Task: estimate the r²SCAN result for V_O with 2 added H near the a-Al2O3/a-InGaZn4O7 interface (6.4 Å into the amorphous InGaZn4O7 from interface 1) (remark: one site in one model; a metastable level in HSE06; the glass itself may hold the carrier; the passivant doesn't stay bonded at the defect; a nearby site is lower; a lower state of another sort isn't counted; includes a wider rearrangement of the stack; the same calculation in HSE06 missed its lab check).
Answer: thermodynamic transition level ε(+3/+2) relative to the valence band maximum of amorphous InGaZn4O7 0.44 eV

Task: estimate the HISS result for an O vacancy with an extra NH near the interface between amorphous InGaZnO4 and its amorphous SiO2 overlayer (structural model 2) (0.5 Å into the amorphous InGaZnO4 from interface 1) (remark: one site in one model; the same calculation in HSE06 missed its lab check).
Answer: thermodynamic transition level ε(+1/0) relative to the valence band maximum of amorphous InGaZnO4 1.81 eV